Simulation summary

AcZnTaO$_{5}$ [C2/c] was studied in r2SCAN, where its per-atom electron population of the occupied Zn(3d) states equals 9.9, its band center ε_3d − E$_{VBM}$ of occupied Zn states equals -4.33 eV, its per-atom electron population of the occupied Ac(6d) states equals 1.0, its band center ε_6d − E$_{VBM}$ of occupied Ac states equals -2.85 eV, its per-atom electron population of the occupied Ac(5f) states equals 0.4 and its band center ε_5f − E$_{VBM}$ of occupied Ac states equals -2.24 eV. Within r2SCAN, Ba$_{2}$MgTaO$_{6}$ [Fm$\bar{3}$m] is found to have a highest O NQR frequency of 0.310 MHz. Within r2SCAN, SrMg$_{5}$Zn$_{3}$ [Cmcm] is found to have a Sr 4d projected DOS at the Fermi level (states/eV per Sr atom) of 0.75 and a Zn 3d projected DOS at the Fermi level (states/eV per Zn atom) of 0.003. Within r2SCAN, TaNb$_{2}$Mo [P4/mmm] is found to have a volume-normalised absorption cross-section of a small spherical particle in water over 400–700 nm of 12 μm²/μm³ and a volume-normalised absorption cross-section of a small spherical particle in water over 700–1350 nm of 4.6 μm²/μm³. K$_{2}$MnF$_{6}$ [P6$_{3}$mc] was studied in r2SCAN+U, where its stiffness matrix element C$_{11}$ equals 53.0 GPa, its stiffness matrix element C$_{12}$ equals 19.6 GPa, its stiffness matrix element C$_{13}$ equals 17.8 GPa, its stiffness matrix element C$_{33}$ equals 46.1 GPa and its stiffness matrix element C$_{44}$ equals 14.0 GPa. Within r2SCAN+U, K$_{4}$PuF$_{10}$ [C2/m] is found to have a magnetization M of 0.0 μ_B/atom. Hf$_{2}$ZrBi [P2$_{1}$/m] was studied in r2SCAN, where its volume-normalised absorption cross-section of a small spherical particle in water over 400–700 nm equals 13 μm²/μm³ and its volume-normalised absorption cross-section of a small spherical particle in water over 700–1350 nm equals 5.4 μm²/μm³. Within r2SCAN, Zr$_{2}$Pd$_{2}$Sn [P4/mbm] is found to have a per-atom electron population of the occupied Zr(4d) states of 3.0, an E$_{F}$-referenced center of mass of the occupied Zr 4d partial DOS of -2.59 eV, a per-atom electron population of the occupied Pd(4d) states of 9.2, an E$_{F}$-referenced center of mass of the occupied Pd 4d partial DOS of -4.07 eV, a per-atom electron population of the occupied Sn(5s) states of 1.4 and an E$_{F}$-referenced center of mass of the occupied Sn 5s partial DOS of -8.01 eV. Within r2SCAN, CaZn$_{3}$F$_{8}$ [Cm] is found to have a minimum zinc–fluorine bond distance d$_{min}$ of 1.96 Å and a minimum calcium–fluorine bond distance d$_{min}$ of 2.23 Å. Within r2SCAN, LaMgSn [Pnma] is found to have a m(La) of 0.29 μ_B, a m(Mg) of 0.04 μ_B and a m(Sn) of -0.04 μ_B. Within r2SCAN+rVV10, Cs$_{2}$PuS$_{3}$ [P2$_{1}$/m] is found to have a density of states effective mass for electrons of 14 m_0, an effective conduction band density of states (300 K) of 1.4e+21 cm⁻³, a spacing of the two lowest conduction bands in the spin channel of the CBM of 0.00 eV, a spin splitting between the conduction band edges of 1.28 eV, a hole effective mass of 1.6 m_0 and a density-of-states mass m$_{d}$* for holes of 1.7 m_0. TaNb$_{5}$ [Cmmm] was studied in r2SCAN, where its Drude plasma energy ħΩ_p equals 8.12 eV, its rms band velocity at the Fermi level equals 5.77 ×10⁵ m/s, its electrical resistivity times electron MFP equals 4.59 ×10⁻¹⁶ Ω m², its min. plasma freq. equals 7.65 eV, its largest intraband plasma frequency equals 8.40 eV and its figure of merit ρλ along the optimal transport axis equals 4.28 ×10⁻¹⁶ Ω m². Within r2SCAN, Sr3InN3 [P63/m] is found to have an average volume per atom of 20 Å^3/atom. Within r2SCAN, ScPd$_{3}$Au$_{4}$ [Immm] is found to have a per-atom electron population of the occupied Sc(3d) states of 1.7, an E$_{F}$-referenced center of mass of the occupied Sc 3d partial DOS of -2.97 eV, a per-atom electron population of the occupied Pd(4d) states of 9.4, an E$_{F}$-referenced center of mass of the occupied Pd 4d partial DOS of -2.68 eV, a per-atom electron population of the occupied Au(5d) states of 9.7 and an E$_{F}$-referenced center of mass of the occupied Au 5d partial DOS of -4.36 eV. C$_{20}$H$_{16}$N$_{4}$O$_{16}$Pr$_{2}$ [P$\bar{1}$] was studied in HSE06 (remark: 4f levels left out), where its computed band gap equals 4.4 eV. Within r2SCAN shifted to the HSE06 gap, ordered Ga$_{0.5}$Al$_{0.5}$P [R3m] is found to have a long-wavelength index of refraction of 2.82, an optical dielectric constant of 7.98, a real refractive index (589 nm) of 3.04, a Δn (long-wavelength limit) of 0.001, a Δn(589 nm) of 0.004 and an E$_{onset}$ (direct absorption, α = 1/μm) of 2.82 eV.